InBr₂ + I⁺ + 2e⁻ channel in the electron ionization of gas-phase InBr₂I by ωB97M-V//ωB97X-D3(BJ) (remark: not checked against measurements) → thermochemical threshold at 0 K 12.85 eV
the gas-phase dissociative ionization e⁻ + GeMe3Et → GeMe2Et⁺ + CH3 + 2 e⁻ by r2SCAN-D4//ωB97X-D3(BJ) (remark: not checked against measurements) → thermochemical threshold at 0 K 9.44 eV
gas-phase ion-pair formation e⁻ + BMe2(OSiH3) → BMe(OSiH3)⁺ + CH3⁻ + e⁻ by PBE0-D3(BJ)//ωB97X-D3(BJ) (remark: not checked against measurements) → thermochemical threshold at 0 K 9.93 eV
gas-phase dissociative ionization e⁻ + IrCp(NMe3) → IrCp + NMe3⁺ + 2 e⁻ by ωB97M-V//ωB97X-D3(BJ) (remark: not checked against measurements) → thermochemical threshold at 0 K 9.50 eV